First-principles data

Task: estimate the DFT (r2SCAN) result for the NiAs-type aluminium phosphide(112̄0) surface (film 5.4 angstroms in thickness).
Answer: average nearest-neighbor distance 2.379 Å, vertical distance between the film's topmost and bottommost nuclei 4.236 Å and minimum interatomic distance 2.365 Å